Within phonons alone in r2SCAN, at 300 K, NbVB3 [Cmcm] is found to have an electron MFP at 300 K (r²SCAN, incl. SOC correction if any) of 7.2 nm and a resistivity due to electron-phonon scattering at 300 K of 16.81 micro-ohm cm.